formula; space group; functional; shear modulus G [GPa]; modulus of elasticity in tension [GPa]
ordered Zr0.8Ti0.2N; No. 166; r²SCAN; 160; 399
ordered Mg0.25Zn0.75Se; No. 215; r2SCAN+rVV10; 25; 67
In2MoO6; P42/mnm; r2SCAN+U; 75; 199
Sr2IrO3; No. 71; r²SCAN; 68; 172
Nb5W4; No. 139; r²SCAN; 69; 187
CsSm2CuSe4; No. 63; r2SCAN+rVV10; 27; 69
BaLaCu10; No. 47; PBEsol; 31; 83
Zn2Ge3O8; No. 186; r2SCAN+U; 72; 190
ZrNbO4F; P2221; r²SCAN; 68; 178
Ba2CdBi2; No. 36; r2SCAN+rVV10; 16; 41
Na2PdC2; No. 164; r2SCAN+rVV10; 22; 57
HfTi3N; No. 31; r2SCAN+rVV10; 65; 170
Hg3MoO6; No. 2; r2SCAN+rVV10; 15; 40
MnCr2Se2S2; F-43m; r²SCAN; 33; 87
mercury(II) molybdate; No. 15; r²SCAN; 34; 88
BeB2C2; No. 59; r²SCAN; 163; 386